LDA predicts that MgCdHgZnTe4 in Pm (remark: doubtful: it includes the strain energy of another functional's geometry) has an energy of mixing from MgCd2ZnTe4 and MgHg2ZnTe4 in the Pmm2 structure of 0.348 meV/atom.